Q: What does HSE06 give for B on C's site next to F on C's site in 4H-SiC [P63mc] (in its lowest form at each charge) (remark: not checked against measurements)?
A: The lowest principal elastic dipole moment at charge 0 (positive sign: defect expands the lattice) is -2.5 eV, the middle principal value of the elastic dipole tensor P_ij at q = 0 (positive = expands the crystal) is 14.5 eV and the largest principal value of the elastic dipole tensor in charge state 0 (positive for lattice expansion) is 26.3 eV.

Task: estimate the HSE06 result for a Pt interstitial defect (Pt_i) in diamond cubic elemental silicon (most stable configuration of each charge state).
Answer: lowest principal elastic dipole moment at charge 0 (positive sign: defect expands the lattice) 7.6 eV, middle principal value of the elastic dipole tensor P_ij at q = 0 (positive = expands the crystal) 8.8 eV and largest principal value of the elastic dipole tensor in charge state 0 (positive for lattice expansion) 8.8 eV

Task: estimate the HSEsol result for a pair made of Mg on the Al site and O on the N site (MgAl–ON) in wurtzite aluminium nitride (most stable configuration of each charge state) (remark: not checked against measurements).
Answer: lowest principal elastic dipole moment at charge 0 (positive sign: defect expands the lattice) 2.6 eV, middle principal value of the elastic dipole tensor P_ij at q = 0 (positive = expands the crystal) 4.4 eV and largest principal value of the elastic dipole tensor in charge state 0 (positive for lattice expansion) 5.3 eV

Task: estimate the DD-r2SCAN result for a pair made of N on the O site and a H interstitial defect (N_O–H_i) in InGaZnO4 (indium gallium zinc oxide) [P2/m, no. 10] (no cation disorder, lowest-energy defect geometry at each charge) (remark: not checked against measurements).
Answer: lowest principal elastic dipole moment at charge 0 (positive sign: defect expands the lattice) 3.7 eV, middle principal value of the elastic dipole tensor P_ij at q = 0 (positive = expands the crystal) 4.3 eV and largest principal value of the elastic dipole tensor in charge state 0 (positive for lattice expansion) 6.8 eV

Task: estimate the r2SCAN result for a Li interstitial defect (Li_i) in HfZrO4 (hafnium zirconate) [Pc, no. 7] (alloy with ordered site occupancies, in the most stable geometry found along its diffusion pathway) (remark: a rival form or path lies close; not checked against measurements).
Answer: lowest of the three principal elastic dipole components, charge +1, Fermi level pinned to the VBM (positive = lattice dilation) 3.0 eV, middle of the three eigenvalues of the elastic dipole P, charge state q = +1, Fermi level pinned at the VBM, P > 0 for expansion 4.4 eV and maximum principal elastic dipole, charge +1, E_F − E_VBM = 0 (positive for expansion) 11.5 eV

Task: estimate the r2SCAN result for a vacancy of O next to interstitial H in HfO2 [Pca21] (in its lowest form at each charge) (remark: not checked against measurements).
Answer: lowest of the three principal elastic dipole components, charge -1, Fermi level pinned to the VBM (positive = lattice dilation) -0.7 eV, middle of the three eigenvalues of the elastic dipole P, charge state q = -1, Fermi level pinned at the VBM, P > 0 for expansion 1.8 eV and maximum principal elastic dipole, charge -1, E_F − E_VBM = 0 (positive for expansion) 3.9 eV

Task: estimate the PBEsol result for interstitial Zn in wurtzite GaN [P63mc] (in the lowest form on its migration path) (remark: a rival form or path lies close; not checked against measurements).
Answer: lowest of the three principal elastic dipole components, charge +2, Fermi level pinned to the VBM (positive = lattice dilation) 11.2 eV, middle of the three eigenvalues of the elastic dipole P, charge state q = +2, Fermi level pinned at the VBM, P > 0 for expansion 18.0 eV and maximum principal elastic dipole, charge +2, E_F − E_VBM = 0 (positive for expansion) 18.0 eV

Q: What does DD-r2SCAN give for Cr on the Ga site (CrGa) in monoclinic gallia (most stable configuration of each charge state) (remark: the supercell may bias an open shell's anisotropy; not checked against measurements)?
A: The lowest principal elastic dipole moment at charge 0 (positive sign: defect expands the lattice) is 0.3 eV, the middle principal value of the elastic dipole tensor P_ij at q = 0 (positive = expands the crystal) is 0.6 eV and the largest principal value of the elastic dipole tensor in charge state 0 (positive for lattice expansion) is 0.9 eV.

Q: What does HSE06 give for Pd on Al's site in α-Al2O3 [R-3c] (in its lowest form at each charge) (remark: not checked against measurements)?
A: The lowest of the three principal elastic dipole components, charge +1, Fermi level pinned to the VBM (positive = lattice dilation) is 5.7 eV, the middle of the three eigenvalues of the elastic dipole P, charge state q = +1, Fermi level pinned at the VBM, P > 0 for expansion is 5.7 eV and the maximum principal elastic dipole, charge +1, E_F − E_VBM = 0 (positive for expansion) is 13.0 eV.

Q: What does r2SCAN give for a pair made of O on the P site and O on the P site (OP–OP) in zinc-blende indium(III) phosphide [F-43m, no. 216] (most stable configuration of each charge state)?
A: The lowest of the three principal elastic dipole components, charge +2, Fermi level pinned to the VBM (positive = lattice dilation) is -13.7 eV, the middle of the three eigenvalues of the elastic dipole P, charge state q = +2, Fermi level pinned at the VBM, P > 0 for expansion is -9.9 eV and the maximum principal elastic dipole, charge +2, E_F − E_VBM = 0 (positive for expansion) is -3.9 eV.

Q: What does HSE06 give for interstitial O next to interstitial O in alpha-quartz SiO2 [P3221] (in its lowest form at each charge) (remark: the supercell may bias an open shell's anisotropy; depends on the cell's size; not checked against measurements)?
A: The lowest principal elastic dipole moment at charge 0 (positive sign: defect expands the lattice) is 2.0 eV, the middle principal value of the elastic dipole tensor P_ij at q = 0 (positive = expands the crystal) is 8.5 eV and the largest principal value of the elastic dipole tensor in charge state 0 (positive for lattice expansion) is 14.3 eV.

Q: What does r2SCAN give for a Br interstitial defect (Br_i) in cubic diamond (carbon) (lowest-energy state along the hop path) (remark: depends on the cell's size; this method missed its lab check)?
A: The lowest of the three principal elastic dipole components, charge -1, Fermi level pinned to the VBM (positive = lattice dilation) is 57.3 eV, the middle of the three eigenvalues of the elastic dipole P, charge state q = -1, Fermi level pinned at the VBM, P > 0 for expansion is 58.1 eV and the maximum principal elastic dipole, charge -1, E_F − E_VBM = 0 (positive for expansion) is 103.0 eV.

Q: What does r2SCAN give for interstitial Ni in monoclinic ZrO2 [P21/c] (in the lowest form on its migration path) (remark: not checked against measurements)?
A: The lowest principal elastic dipole moment at charge 0 (positive sign: defect expands the lattice) is 3.9 eV, the middle principal value of the elastic dipole tensor P_ij at q = 0 (positive = expands the crystal) is 5.1 eV and the largest principal value of the elastic dipole tensor in charge state 0 (positive for lattice expansion) is 12.5 eV.

Q: What does HSE06 give for a pair made of a H interstitial defect and a H interstitial defect (H_i–H_i) in HfSiO4 (hafnium orthosilicate) [I4_1/amd, no. 141] (most stable configuration of each charge state) (remark: the pair may not be bound; not checked against measurements)?
A: The lowest of the three principal elastic dipole components, charge +2, Fermi level pinned to the VBM (positive = lattice dilation) is -0.5 eV, the middle of the three eigenvalues of the elastic dipole P, charge state q = +2, Fermi level pinned at the VBM, P > 0 for expansion is 6.8 eV and the maximum principal elastic dipole, charge +2, E_F − E_VBM = 0 (positive for expansion) is 12.7 eV.

Task: estimate the r2SCAN result for a vacancy of Al in θ-CuAl2 [I4/mcm] (remark: not checked against measurements).
Answer: lowest principal value of the force dipole tensor (positive when it dilates the crystal) -4.5 eV, median of the three elastic dipole tensor eigenvalues (positive when the crystal tends to expand) -3.6 eV and maximum eigenvalue of the elastic dipole tensor P_ij (positive = expansive) 0.0 eV

Q: What does PBEsol give for a Ge-vacancy complex (GeCo–VCo) in hcp cobalt metal (lowest-energy state along the hop path) (remark: a rival form or path lies close; the same calculation in RPBE missed its lab check)?
A: The lowest principal value of the force dipole tensor (positive when it dilates the crystal) is -3.3 eV, the median of the three elastic dipole tensor eigenvalues (positive when the crystal tends to expand) is -2.7 eV and the maximum eigenvalue of the elastic dipole tensor P_ij (positive = expansive) is -1.7 eV.

Q: What does DD-r2SCAN give for Cr on the Ti site (CrTi) in anatase (titania) (most stable configuration of each charge state) (remark: the supercell may bias an open shell's anisotropy; not checked against measurements)?
A: The lowest principal elastic dipole moment at charge 0 (positive sign: defect expands the lattice) is -5.2 eV, the middle principal value of the elastic dipole tensor P_ij at q = 0 (positive = expands the crystal) is -3.2 eV and the largest principal value of the elastic dipole tensor in charge state 0 (positive for lattice expansion) is 0.7 eV.

Task: estimate the HSE06 result for Cr on the Si site (CrSi) in Si2N2O (disilicon dinitride oxide) [Cmc2_1, no. 36] (most stable configuration of each charge state) (remark: the supercell may bias an open shell's anisotropy; not checked against measurements).
Answer: lowest of the three principal elastic dipole components, charge -2, Fermi level pinned to the VBM (positive = lattice dilation) 9.9 eV, middle of the three eigenvalues of the elastic dipole P, charge state q = -2, Fermi level pinned at the VBM, P > 0 for expansion 12.5 eV and maximum principal elastic dipole, charge -2, E_F − E_VBM = 0 (positive for expansion) 21.5 eV

Q: What does r2SCAN give for a pair made of C on the N site and a N vacancy (CN–VN) in beta-trisilicon tetranitride (most stable configuration of each charge state) (remark: not checked against measurements)?
A: The lowest of the three principal elastic dipole components, charge +2, Fermi level pinned to the VBM (positive = lattice dilation) is 5.3 eV, the middle of the three eigenvalues of the elastic dipole P, charge state q = +2, Fermi level pinned at the VBM, P > 0 for expansion is 14.2 eV and the maximum principal elastic dipole, charge +2, E_F − E_VBM = 0 (positive for expansion) is 22.2 eV.

Task: estimate the r2SCAN result for Al on the Zn site (AlZn) in wurtzite zinc(II) oxide (most stable configuration of each charge state) (remark: not checked against measurements).
Answer: lowest of the three principal elastic dipole components, charge +1, Fermi level pinned to the VBM (positive = lattice dilation) -2.0 eV, middle of the three eigenvalues of the elastic dipole P, charge state q = +1, Fermi level pinned at the VBM, P > 0 for expansion -1.1 eV and maximum principal elastic dipole, charge +1, E_F − E_VBM = 0 (positive for expansion) -1.1 eV

Task: estimate the DD-r2SCAN result for N on O's site next to interstitial H in bixbyite In2O3 [Ia-3] (in its lowest form at each charge) (remark: not checked against measurements).
Answer: lowest principal elastic dipole moment at charge 0 (positive sign: defect expands the lattice) 3.1 eV, middle principal value of the elastic dipole tensor P_ij at q = 0 (positive = expands the crystal) 3.9 eV and largest principal value of the elastic dipole tensor in charge state 0 (positive for lattice expansion) 5.0 eV